First-principles data

Q: What does DFT-PBE give for NaKH₂Te₂ (space group #6) (+2.4% strain applied along the [010] axis)?
A: The computed E_g^dir is 2.116 eV.